DFT results

When an unsupported 6-cation-layer (100) slab cleaved from ferroelectric o-HfO2 (Pca21) (polar axis c, 1×2 cell, bare, doped with 1 Ce for Hf per 51 Å² cell, dopants in the middle layers) is calculated with r²SCAN+rVV10 (remark: not checked against measurements), the Ce incorporation energy per Ce (fluorite CeO2 in, monoclinic HfO2 out) is 0.680 eV per Ce and the magnitude of the dopant-induced change in the vacuum potential step across the slab is 0.10 eV.
We ran r²SCAN+rVV10 on a free-standing (001) film of 6 cation layers cut from polar orthorhombic (Pca21) ZrO2 (polar axis c, 1×2 cell, with 2 × (OH⁻ added on the positive face and H⁺ added on the negative face), doped with 1 Ce for Zr per 53 Å² cell, dopants in the outermost cation layer at the polarization's negative face) (remark: not checked against measurements) and found that its Ce incorporation energy per Ce (fluorite CeO2 in, monoclinic ZrO2 out) is -0.278 eV per Ce.